Calculated properties

Calculations on elpasolite Cs2NaLuCl6 (Fm-3m) with r²SCAN+rVV10 shifted to the HSE06 gap yield a static refractive index n(0) of 1.69, an optical permittivity ε$_{opt}$ of 2.84, a refractive index n (λ = 589 nm) of 1.71, a constringence of 48, a direct absorption onset at α = 1 μm⁻¹ of 7.01 eV and a theoretical energy difference ΔE (absorption onset minus band gap) of 0.12 eV.
With DFT-r2SCAN, we obtain for AgAu$_{3}$Sr$_{4}$ (Pmm2, No. 25) a 4d orbital population per Ag atom (occupied states) of 9.9, an occupied Ag 4d band center relative to the Fermi level of -5.14 eV, a 5d orbital population per Au atom (occupied states) of 9.9 and an occupied Au 5d band center relative to the Fermi level of -4.69 eV.
Calculations on Ag$_{2}$Mg$_{8}$Sn (C2/m, No. 12) with DFT-r2SCAN yield a N(E$_{F}$) including spin-orbit coupling of 0.33 per eV per atom.
Calculations on C12H14N2O3S3 (P-1) with r²SCAN+rVV10 yield a conduction-band effective mass of 4.70 m₀.
With r²SCAN+rVV10, we obtain for Tl3Ce2BiSe6 (C2/m) a conduction-band effective mass of 0.29 m₀.
Calculations on Ba$_{2}$Ge$_{3}$InPt$_{4}$ (P$\bar{4}$m2, No. 115) with DFT-r2SCAN yield a N(E$_{F}$) including spin-orbit coupling of 0.60 per eV per atom.
With DFT-r2SCAN, we obtain for Ta2Co3Si (P63/mmc) a logarithmic volume derivative of the magnetic moment of 18.9 and a bulk modulus of 263 GPa.
Calculations on Au$_{2}$NiPt (P4mm, No. 99) with DFT-HSE06 yield a theoretical E$_{gap}$ of 0.00 eV.
With r²SCAN+U, we obtain for K2PbNiF6 (Pmmn) a 3p orbital population per K atom (occupied states) of 6.0, a normalized first moment of the occupied K 3p projected density of states about the VBM of -11.96 eV, a 6s orbital population per Pb atom (occupied states) of 1.9, a normalized first moment of the occupied Pb 6s projected density of states about the VBM of -5.03 eV, a 6p orbital population per Pb atom (occupied states) of 0.7 and a normalized first moment of the occupied Pb 6p projected density of states about the VBM of -4.06 eV.
With DFT-r2SCAN, we obtain for AlRh$_{4}$ (I4/m, No. 87) a mean Bader atomic volume of rhodium of 15.7 Å3 and a mean Bader atomic volume of aluminum of 5.6 Å3.
With DFT-r2SCAN, we obtain for AgF$_{3}$Zn (R$\bar{3}$, No. 148) a theoretical smallest direct band-gap energy E$_{g}$,dir of 1.82 eV.
With DFT-r2SCAN, we obtain for RhPt8 (I4/mmm) a Drude plasma frequency of 7.04 eV, a Fermi velocity v$_{F}$ (rms) of 4.89 ×10⁵ m/s, a ρλ of 5.71 ×10⁻¹⁶ Ω m², a minimum plasma energy ħω_p of 6.96 eV, a maximum plasma frequency of 7.18 eV and a resistivity × MFP along the best axis of 5.53 ×10⁻¹⁶ Ω m².